Calculated properties

tetragonal HfO₂ (P42/nmc), clamped to the polar phase's (001) plane at -2% biaxial strain, in its own lowest orientation / r2SCAN+rVV10 / cell volume normalised by the number of cation sites: 32.76 Å3 / half the trace of the in-plane stress tensor (tensile positive): -3.0 GPa
polar o-phase Hf₀.₅Zr₀.₅O₂ (Pca2_1) doped with Y on 6.25% of cation sites, with 1.56% of the O sites vacant for charge compensation and a further 1.56% vacant uncompensated, stress-free, one quasi-random Hf15Zr15Y2O62 cell, lowest unconstrained path found for polarization reversal in 32 formula units / r2SCAN+rVV10 / volume per cation at the transition state: 33.77 Å3 / calculated VBM–CBM gap (at the transition state): 1.57 eV